First-principles data

formula & system & theory & remark & segregation energy from the same defect in bulk CuAl2 (negative if bound) [eV] \\
\hline
diffusion of the Al vacancy along the coincidence interface of Al-terminated θ-CuAl2(001) with two sheets of graphene & matched at 3:20 surface cells, rotated by 15°, graphene strained by 3.5% and -0.4% & rev-vdW-DF2 & the same calculation in r2SCAN missed its lab check; an idealized interface & -0.47 \\
diffusion of the Al vacancy along the (112)[1-10] symmetric tilt grain boundary in θ-CuAl2 & - & PBEsol & not checked against measurements & -1.42 \\
diffusion of the Al vacancy along the coincidence interface of Al-terminated θ-CuAl2(001) with Ti(0001) & 3:15 coincidence cell, rotation angle 15°, Ti strained by 0.1% and -3.6% & RPBE & the same calculation in r2SCAN missed its lab check; an idealized interface; metastable, as the host can rebuild around the defect; not relaxed in its magnetic state; the interface was relaxed in a higher electronic state & -0.52 \\
diffusion of the Al vacancy along the coincidence interface of Al-terminated θ-CuAl2(001) with O-terminated α-quartz SiO2(0001) & 3:5 supercell match, relative rotation 15°, with the strain (3.5% and -0.4%) applied to SiO$_{2}$ & PBEsol & the same calculation in r2SCAN missed its lab check; an idealized interface; may depend on the cell's width & -1.30 \\